Task: estimate the r2SCAN result for Ga4ZnPt3La2 (P-4m2, #115).
Answer: universal anisotropy index 0.78

Task: estimate the r2SCAN result for VZrCuS4 (Imma, #74).
Answer: universal anisotropy index 0.22

Task: estimate the r2SCAN result for Sc3Hf3FeBi2 (P-62m).
Answer: universal anisotropy index 0.16

Q: What does r2SCAN give for GaIn2Y6 (P-62m, #189)?
A: The universal anisotropy index is 0.89.

Q: What does r2SCAN give for SnCo10B3 (Fm-3m, #225)?
A: The universal anisotropy index is 0.33.

Q: What does r2SCAN give for RhCr2V3 (P4/mmm, #123)?
A: The universal anisotropy index is 0.54.

Task: estimate the r2SCAN+rVV10 result for ZrCl (P-3m1, #164).
Answer: universal anisotropy index 3.3

Q: What does r2SCAN give for Al3TiZr2 (P63/mmc, #194)?
A: The universal anisotropy index is 0.03.

Task: estimate the r2SCAN result for RhNi5Mg6 (Cmmm, #65).
Answer: universal anisotropy index 1.4

Q: What does r2SCAN give for AlY5 (P4/mmm, #123)?
A: The universal anisotropy index is 1.3.

Task: estimate the r2SCAN result for AgTi5Sb3 (P63/mcm, #193).
Answer: universal anisotropy index 0.24

Task: estimate the r2SCAN result for PtSr6Ba2 (Fm-3m, #225).
Answer: universal anisotropy index 1.1

Q: What does r2SCAN give for Ti4NiIr3 (I4/mmm)?
A: The universal anisotropy index is 2.2.

Q: What does r2SCAN give for GaRh5B2 (Immm, #71)?
A: The universal anisotropy index is 1.5.

Q: What does r2SCAN give for FeCo3P4 (Pm)?
A: The universal anisotropy index is 0.18.

Task: estimate the r2SCAN result for RhNiLaAsP (P4/nmm, #129).
Answer: universal anisotropy index 0.47

Task: estimate the r2SCAN result for Mg3ZnAl (C2/m).
Answer: universal anisotropy index 2.6

Task: estimate the r2SCAN result for GaV6As (Pm-3, #200).
Answer: universal anisotropy index 0.28

Task: estimate the r2SCAN result for Al2Rh2CoMnTi2 (P-4m2, #115).
Answer: universal anisotropy index 1.2

Task: estimate the r2SCAN result for Pt2Pd (I4/mmm, #139).
Answer: universal anisotropy index 0.73

Task: estimate the r2SCAN result for Al6Zn2Co (P-62m, #189).
Answer: universal anisotropy index 0.67

Task: estimate the r2SCAN result for Sc3CNS (P-3m1, #164).
Answer: universal anisotropy index 0.12

Task: estimate the r2SCAN+rVV10 result for SnAg2GeTe4 (Fmm2, #42).
Answer: universal anisotropy index 1.9

Q: What does r2SCAN give for AlMo4V5 (P4/mmm, #123)?
A: The universal anisotropy index is 0.34.